Computed values

At the r²SCAN shifted to the HSE06 gap with spin–orbit coupling level, FrRb4I5 in R-3m shows a refractive index at 589 nm (across c) of 1.74 and a refractive index at 589 nm (along c) of 1.75.
According to r²SCAN+U+rVV10 shifted to the HSE06 gap, KCoIrCl6 in C2 has a refractive index at 589 nm (along c) of 1.84, a refractive index at 589 nm (along a) of 1.90 and a refractive index at 589 nm (along b) of 1.91.
According to r²SCAN+rVV10 shifted to the HSE06 gap, C11H14N2O4 in P21 has a refractive index at 589 nm (at 36° from a) of 1.54, a refractive index at 589 nm (at 30° from c) of 2.07 and a refractive index at 589 nm (along b) of 2.08.
According to r²SCAN+rVV10 shifted to the HSE06 gap, K3ScTe3 in C2/m has a refractive index at 589 nm (at 32° from c) of 2.12, a refractive index at 589 nm (along b) of 2.25 and a refractive index at 589 nm (at 42° from a) of 2.27.
At the r²SCAN+rVV10 shifted to the HSE06 gap level, C8H12CdN8O4 in P21/c shows a refractive index at 589 nm (at 33° from a) of 1.64, a refractive index at 589 nm (along b) of 1.77 and a refractive index at 589 nm (at 20° from c) of 2.06.
According to r²SCAN shifted to the HSE06 gap, AgAuAl2O4 in P-6m2 has a refractive index at 589 nm (across c) of 2.87 and a refractive index at 589 nm (along c) of 2.34.
At the r²SCAN+rVV10 shifted to the HSE06 gap level, K3PrTb2Se6 in C2/m shows a refractive index at 589 nm (perpendicular to the ab plane) of 2.32, a refractive index at 589 nm (along b) of 2.50 and a refractive index at 589 nm (along a) of 2.50.
At the r²SCAN+U shifted to the HSE06 gap level, LiWMoO3(PO4)2 in Cm shows a refractive index at 589 nm (along b) of 1.96, a refractive index at 589 nm (at 24° from a) of 2.15 and a refractive index at 589 nm (at 36° from c) of 2.25.
At the r²SCAN+rVV10 shifted to the HSE06 gap level, Ba4NpS6 in R-3c shows a refractive index at 589 nm (across c) of 2.29 and a refractive index at 589 nm (along c) of 2.32.
According to r²SCAN+U shifted to the HSE06 gap, angelellite (Fe4O3(AsO4)2) has a refractive index at 589 nm (at 13° from c) of 2.09, a refractive index at 589 nm (nearly perpendicular to the bc plane) of 2.13 and a refractive index at 589 nm (at 10° from b) of 2.22.
According to r²SCAN shifted to the HSE06 gap with spin–orbit coupling, Rb2U3O8(TeO3)2 in P-1 has a refractive index at 589 nm (at 8° from c) of 1.85, a refractive index at 589 nm (at 45° from b) of 1.92 and a refractive index at 589 nm (at 32° from a) of 1.96.
At the r²SCAN+rVV10 shifted to the HSE06 gap level, Tl2O in R-3m shows a refractive index at 589 nm (across c) of 2.96 and a refractive index at 589 nm (along c) of 2.95.